Within r2SCAN on HSE06 geometries, Be on C's site in C in Fd-3m (charge -1, spin 1/2, about C3v symmetry, nucleus: C with 4 C at 1.53 to 1.55 Å, 2.41 Å from the atom with the most spin, mean of 3 alike) (remark: in a test radical the isotropic part was over 25% off the all-electron value) is found to have an A_iso(¹³C) of 25.7 MHz and a ¹³C anisotropic hyperfine parameter b (A∥ = a + 2b) of 5.33 MHz.
An In atom (bonded to 6 O at 2.13 to 2.25 Å) in amorphous In-Zn oxide (In:Zn = 5:1) (defect-free, quenched sample 5) was studied in HSE06 on r2SCAN geometries (remark: such values missed their lab check, which had only other elements; a learned potential made the glass), where its ¹¹⁵In quadrupolar coupling constant C_Q equals -103 MHz.
An O atom (neighbours Ga at 1.86 Å (which has 5 O), In at 2.13 Å (5 O), In at 2.17 Å (6 O)) in amorphous InGaZnO_x (In/Ga/Zn molar ratio 2/1/2) (pristine structure from quench run 5, 1 eV line broadening, absolute energy scale set by the measured peak of ZnO) was studied in LAK with a full core hole on r2SCAN geometries (remark: such values missed their lab check; a learned potential made the glass), where its X-ray absorption onset E_onset at the O K edge (0.25 Mb criterion) equals 531.38 eV, its E_centroid (O K-edge XAS, 528–548 eV) equals 538.39 eV, its O K-edge XAS peak position (1st of 2 peaks) equals 532.9 eV and its O K-edge absorption peak energy (2nd of 2 peaks) equals 538.3 eV.
Mn on Ti's site in rutile TiO2 in P42/mnm (charge -2, spin 5/2, about D2h symmetry, nucleus: Mn with 6 O at 2.07 to 2.11 Å, part of the defect and with the most spin) was studied in r2SCAN on HSE06 geometries, where its site spin magnetisation (Voronoi-cell integration) equals 4.364 electrons.
Ge on Al's site next to a vacancy of Al in wurtzite AlN in P63mc (charge +1, spin 3/2, about Cs symmetry, nucleus: N with 1 Ge at 1.81 Å and 2 Al at 1.85 Å, 3.41 Å from the atom with the most spin) was studied in hybrid DFT (HSE06), where its ¹⁴N isotropic hyperfine coupling constant equals 6.11 MHz, its dipolar hyperfine coupling T of ¹⁴N (A∥ = A_iso + 2T) equals 2.53 MHz, its quadrupolar coupling constant CQ for nitrogen-14 equals 1.95 MHz, its quadrupole asymmetry parameter equals 0.33, its site spin magnetisation (Voronoi-cell integration) equals 0.153 electrons and its s contribution to the site's PAW-sphere spin magnetisation equals 0.008 electrons.
CF₄ adsorbate on a clean In₀.₅Ga₀.₅As(110) substrate (0.69 intact molecules per nm²) was studied in r2SCAN+rVV10 (remark: the alloy is an ordered stand-in), where its distortion energy of the surface on adsorption equals 0.00 eV, its molecular deformation energy on adsorption equals 0.01 eV, its adsorbate-surface interaction energy E_int at the adsorbed geometry equals -0.25 eV, its change in nonlocal dispersion energy on adsorption equals -0.16 eV, its adsorption ΔZPE equals 0.01 eV and its maximum adsorbate vibrational wavenumber (harmonic approximation) equals 1255 cm^-1.
Within HSE06 ΔSCF on r2SCAN geometries, an In atom (with a share of the trapped electrons; neighbours O at 2.21, 2.22, 2.23, 2.27 and 2.46 Å; nearest metal Ga at 3.02 Å; 5.73 Å from the defect) at an O vacancy holding one H (charge -1; as H on metal; the missing O was bonded to 2 In and 2 Zn; nearest metals Zn at 1.8 Å, Zn at 1.9 Å, In at 2.4 Å, In at 3.1 Å and Zn at 3.5 Å) in amorphous In-Ga-Zn oxide (In:Ga:Zn = 2:1:3) (remark: not checked against measurements; a learned potential made the glass; the structure isn't a minimum in HSE06; it may ionize in a larger cell; metals trap two of the electrons, and in HSE06 such forms are almost never as stable as charge +1; without the cell's charged background, about 0.2 eV higher per unit of positive charge) is found to have an In 3d BE shift vs. mean In BE of the defect-free film of -0.52 eV.
Within rev-vdW-DF2, atomic N on the Mo/Si-terminated tetragonal MoSi2(110) surface (3 N adatoms per cell (5.6 nm⁻²), the most weakly bound one in its preferred site while the rest remain adsorbed) is found to have a N vib. freq. (fixed host, min. of 3 modes) of 253 cm^-1, a N local vibrational mode (LVM) frequency, middle of three, host frozen of 506 cm^-1 and a vibrational wavenumber of N in the frozen host (highest of its three modes) of 750 cm^-1.
Within DFT (r2SCAN), an O atom (bonded to 4 Zn; 3.22 Å from the defect) at an O vacancy holding one H (charge +1; as H on metal; the missing O was bonded to 1 Ga and 3 Zn; nearest metals Zn at 1.8 Å, Zn at 1.9 Å, Zn at 2.8 Å, Ga at 3.0 Å and Zn at 3.2 Å) in non-crystalline Ga-Zn oxide of metal composition Ga:Zn = 1:2 (remark: not checked against measurements; a learned potential made the glass; includes a lasting rearrangement of the glass; without the cell's charged background, about 0.2 eV higher per unit of positive charge; with the core hole its sign may differ) is found to have an initial-state contribution to the O 1s binding energy shift from the average over O atoms in the defect-free film of -0.14 eV and a change in the atom's initial-state O 1s binding energy on introducing the defect of -0.01 eV.
An O atom (bonded to 2 In and 1 Ga; 2.92 Å from the defect) at an O vacancy with one H 3.3 Å away (charge -1; as H on metal; the missing O was bonded to 3 In and 1 Zn; the metals nearest to the vacant site are In at 1.7 Å, In at 2.1 Å, In at 2.5 Å, In at 2.7 Å and Zn at 3.7 Å) in amorphous InGaZnO_x (In/Ga/Zn molar ratio 3/1/2) was studied in HSE06 on r2SCAN geometries (remark: such values missed their lab check; a learned potential made the glass; it may ionize in a larger cell; metals trap two of the electrons, and in HSE06 such forms are almost never as stable as charge +1), where its ¹⁷O quadrupolar coupling constant C_Q equals 5.44 MHz.
the AlH(CH₃)₂* → AlH(CH₃)* + CH₃* step on a mixed Al/Ni-terminated NiAl(110) slab carrying 2.4 co-adsorbed Cp per nm² (cell cross-section 1.64 nm^2) was studied in rev-vdW-DF2 (remark: this method missed its lab check on clean surfaces' barriers; the search may have missed a lower arrangement of the layer), where its transition-state energy relative to the separately adsorbed products equals 0.29 eV.
Within HSE06 ΔSCF on r2SCAN+rVV10 geometries, a C atom (bonded to H and 2 O, and to O of the surface) of intact adsorbed HCOOH on C-type (bixbyite) Y₂O₃(111) without adsorbates (at a coverage of 0.52/nm²) (remark: its lab check passed, but had no case like this; at best metastable, as a reacted form is lower) is found to have a C 1s core ionization energy (relative to the vacuum level of the surface with no adsorbate, calibrated using one experimental peak) of 293.61 eV.
Within DFT (r2SCAN), an O atom (bonded to 2 In and 1 Ga; 3.28 Å from the defect) at an O vacancy (charge 0; the missing O was bonded to 4 In; nearest metals In at 1.6 Å, In at 2.2 Å, In at 2.2 Å, In at 2.6 Å and In at 3.6 Å) in non-crystalline In-Ga oxide of metal composition In:Ga = 2:1 (remark: not checked against measurements; a learned potential made the glass; with the core hole its sign may differ) is found to have an initial-state contribution to the O 1s binding energy shift from the average over O atoms in the defect-free film of -0.43 eV and a change in the atom's initial-state O 1s binding energy on introducing the defect of 0.12 eV.
Within r2SCAN+rVV10, a 4-atom Nb cluster on TiN(111) capped by 1 ML NH occupying the N sites of the following layer (most stable isomer lying flat on the surface) (remark: an idealized termination) is found to have a minimum Nb–Nb distance within the cluster of 2.69 Å, a min. distance to a surface nitrogen atom of 2.00 Å, a cluster charge by Bader (QTAIM) partitioning of 3.93 e, a cluster net spin magnetic moment from Hirshfeld analysis of 1.1 μ_B and an E_adh, frozen free-cluster reference (positive = bound) of 12.28 eV.
An ordered monolayer of the silanetriol C11H27NO3Si (O-H* + R-Si(OH)3 → O-Si(OH)2R* + H2O, R = 11-aminoundecyl) on silanol-terminated alpha-quartz SiO₂(0001) (9.7 OH nm⁻², all geminal) (molecules packed at 4.87 per nm², 1 to a cell) was studied in r2SCAN+rVV10 on rev-vdW-DF2 geometries (remark: this kind of calculation missed its lab check; such changes were mostly too negative; the silanes aren't cross-linked; includes a rearrangement of the surface), where its vacuum level shift ΔE_vac on coating, excluding band bending equals -2.01 eV.
Within DFT (r2SCAN), an unsupported (001) film with a thickness of 1.75 nm, made of Ni₂Si in Pnma (30-atomic-layer slab, Ni-terminated on both sides, unrelaxed spacing of 0.64 Å to the subsurface Si layer) is found to have an optimized spacing between layers 1 and 2, counted from the top surface of 0.449 Å, an optimized spacing between layers 2 and 3, counted from the top surface of 0.417 Å and an optimized spacing between layers 3 and 4, counted from the top surface of 0.785 Å.
Within r2SCAN+rVV10, the reaction O-H* + SiCl4 → O-SiCl3* + HCl (first ligand exchange) on hydroxylated wurtzite-phase ZnO(0001) surface, with 5.6 bridging OH per nm² (slab area 1.08 nm² per cell) (remark: the polar slab has an unscreened field; the saddle covers only part of the step) is found to have a zero-point vibrational energy (ZPVE) correction to the barrier from the adsorbed state of -0.01 eV and a zero-point energy correction to the transition-state energy relative to the separated reactants of 0.05 eV.
one extra H2O molecule (intact or dissociated into two OH groups) in low-density a-InGaZnO₄ (5.53 g/cm³) (at a site beside a void where it rests at charge 0 as two hydroxyls, with O bonded to Zn at 1.96 Å, Zn at 2.00 Å, Zn at 2.02 Å, and O bonded to Zn at 2.00 Å, In at 2.11 Å) was studied in HISS (remark: a learned potential made the glass; not checked against measurements, and a related check on crystals missed; one site in one model; includes a lasting rearrangement of the glass), where its E(2 OH) − E(intact molecule) equals -1.50 eV.
perovskite-phase CaTiO₃ with 1 magnesium and 1 tungsten co-substituted for titanium in every 8 formula units (lowest-energy config. found, stress σ = 0, s.g. P1) was studied in r2SCAN+rVV10 (remark: not checked against measurements), where its Ti effective coordination number equals 5.8, its maximum atomic displacement of Ti relative to its ideal position equals 0.10 Å, its mean tungsten–ligand distance equals 1.912 Å, its d_min of W bonds equals 1.878 Å, its W effective coordination number equals 6 and its maximum atomic displacement of W relative to its ideal position equals 0.01 Å.
Within BEEF-vdW + harmonic transition-state theory on rescaled rev-vdW-DF2 geometries and vibrations, diffusion of subsurface B toward the Cu(100) surface (boron at 1.7 atoms per nm², moving from its lowest energy minimum at depths of 2.15 to 4.3 Å to its lowest at depths up to 2.15 Å) (remark: not checked against measurements; a whole plane shifted sideways, so it may depend on the slab's size) is found to have a log₁₀[k(200 °C)/s⁻¹] of 6.9, a log₁₀[k(300 °C)/s⁻¹] of 8.0 and a log₁₀[k(400 °C)/s⁻¹] of 8.8.
Al(CH₃)₂Cl(ads) → Al(CH₃)Cl(ads) + CH₃(ads) on CoAl(110) (Al/Co termination, Al precoverage 14.3 nm⁻²) (cell cross-section 0.91 nm^2) was studied in harmonic transition-state theory on optB88-vdW//rev-vdW-DF2 (remark: the same calculation in rev-vdW-DF2 missed its lab check on clean surfaces' barriers; may be too fast, as any rise to the separated fragments isn't counted), where its log10 of the reactive sticking probability at 300 °C equals 0.0.
One impact of a neutral 25 eV Cl atom on one-layer-thick 2D MoS₂ (0° incidence along the surface normal, b = 1.44 Å and b = 1.89 Å for two top-layer S atoms, Ts = 0 K, when the projectile feels the largest force) was studied in r2SCAN+rVV10 on r2SCAN geometries (remark: not checked against measurements; one trajectory, not a mean), where its potential energy change ΔE_pot from the resting slab and far-off projectile equals 9.65 eV.
the protonolysis reaction Nb(CH₃O)F₄(g) + CH₃OH(g) → Nb(CH₃O)₂F₃(g) + HF(g) was studied in PBE0-D3(BJ)//ωB97X-D3(BJ) (remark: the same calculation in ωB97M-V missed its lab check on transition metals' reaction enthalpies), where its heat of reaction ΔH at 298 K equals 13.9 kJ mol⁻¹.
An ordered monolayer of the thiol C6HF5S (R-SH → RS* + ½ H2, R = pentafluorophenyl) on clean iridium (111) surface (molecules packed at 3.14 per nm², 2 to a cell) was studied in optB88-vdW on rev-vdW-DF2 geometries (remark: not checked against measurements; noisy by about 0.05 eV), where its work function of the bare surface equals 5.78 eV.
Within HISS + one-dimensional multiphonon theory with HSE06 coupling, Be incorporated on the Ga sublattice paired with a vacant N site in GaN (total spin moment of 0 μB in the +2 charge state and 1 μB in the +1 charge state) (remark: one charge is never the lowest (negative U); from an extrapolated curve; other routes probably dominate; such values missed their lab check badly, and real capture can be far faster) is found to have a direct multiphonon-emission cross section for conduction-band electron capture at 300 K, q = +2 of 5.9e-18 cm².
Within r2SCAN ΔSCF on r2SCAN+rVV10 geometries, a surface Ga atom (bonded to 5 O; 1.7 Å below the adsorbate-free surface's top heavy atom) beside reacted GaEt3 (split into C4H10Ga (on O) and C2H5 (on Ga)) on bare β-Ga2O3(010) (coverage 0.73 per nm²) (remark: its lab check passed, but had no case like this; the surface is metastable, as it has a lower form; its calibration, in a metal, may not carry over; other products may be lower) is found to have a Ga 2p3/2 core ionization energy (relative to the vacuum level of the surface with no adsorbate, calibrated using one experimental peak) of 1123.49 eV.
an O vacancy with added H and OH near the interface of SiO2 on Si0.75Ge0.25(001) strained to Si (distance from interface 1 into the Si₀.₇₅Ge₀.₂₅: 0.3 Å) was studied in HISS (remark: one site in one model; a lower structure may be missing; not checked against measurements), where its passivation energy with atoms taken from or released to H₂ and O₂ molecules, EF at mid-gap of Si₀.₇₅Ge₀.₂₅ (negative exothermic) equals -4.10 eV and its passivation reaction energy (negative if exothermic) from H2O (Fermi level at mid-gap of Si0.75Ge0.25) equals -1.35 eV.
Within PBEsol (partly with r2SCAN force constants) + T-matrix, Y incorporated on the Sn sublattice in rutile O₂Sn (q = -1) (remark: not checked against measurements; the defect's scattering is probably a little low; a charged defect's resonance can depend on the cell's size) is found to have a minimum resonant phonon-scattering frequency, sharp or broad, from the phase shifts δ(ω) of 2.2 THz.
Within DFT (r2SCAN), a substitutional nitrogen impurity (N_O) in an amorphous oxide of Ga and Zn in the atomic ratio 2:1 (averaged across sites, EF at the CBM, relative to half the N₂ and half the O₂ energies) (remark: a learned potential made the glass; not checked against measurements, and a related check on crystals missed; a single hole may be bound too weakly) is found to have an E^f (q = 0) of 4.49 eV.
A recoiling Ga atom in GaSb in F-43m (bonded to 4 Sb, 144-atom cell at 0 K, kicked along [-1 1 0.2], 43° from pointing at a bonded neighbour, on a line that passes 0.6 Å from the Ga atom 4.3 Å ahead, one trajectory after a recoil of 7.57 eV) was studied in r2SCAN molecular dynamics, where its E_kin of the PKA at 57.77 fs equals 3.28 eV, its E_kin of the PKA at 86.39 fs equals 2.12 eV, its E_kin of the PKA at 132.92 fs equals 0.49 eV, its E_kin of the PKA at 192.92 fs equals 0.14 eV, its E_kin of the PKA at 290.42 fs equals 0.13 eV and its E_kin of the PKA at 440.42 fs equals 0.03 eV.
Ta diffusion within the Σ5 symmetric tilt grain boundary with (210) boundary plane and [001] tilt axis in fcc Rh was studied in RPBE (remark: the same calculation in r2SCAN missed its lab check), where its energy change on segregation from the lowest-energy site in bulk Rh (negative if energetically favourable) equals -0.09 eV.
Pt at a substitutional site paired with interstitial H in Si (lowest-energy structure taken separately for each charge) was studied in DD-r2SCAN (remark: the spin is unsure), where its (0/-) acceptor level above the valence band equals 0.71 eV, its pressure coefficient of the (0/-1) charge transition level with respect to the valence band edge equals -4 meV/GPa and its rate of change with pressure of EC − ET for the (0/-1) level equals -13 meV/GPa.